Sn2GeSSe5, Bi substituting for Sn (next to 2 S and 4 Se) in a sheet, 1 in 6 | PBE+D3 (remark: doubtful: it includes the strain energy of another functional's geometry) | substitution energy E_sub: 1.0 eV
Ba2ZrPbO6 [Fm-3m], La substituting for Ba, 1 in 8 | PET-OMat-S (machine-learned potential) | substitution energy E_sub: -1.1 eV
dipotassium sodium hexafluoroaluminate [No. 225], Ca-on-Na substitution, on 1 of 4 sublattice sites | DFT-r2SCAN (remark: doubtful) | substitution energy E_sub: 2.0 eV
ZrMoS4 [No. 187], Cl-on-S substitution (next to 3 Zr), 1-in-16 doping, with -1.6% equibiaxial strain parallel to (0001) | r²SCAN+D3(BJ)-ATM | substitution energy E_sub: -0.9 eV